First-principles data

1. non-crystalline InGaZnO4 formed by cooling at 3 kelvin per picosecond, Ga atom (bonded to 4 O at 1.81 to 1.89 Å), quenched structure 2, no defects: r²SCAN (remark: such values missed their lab check; a learned potential made the glass) gallium-71 quadrupolar coupling C_Q 9.0 MHz, η (EFG) 0.86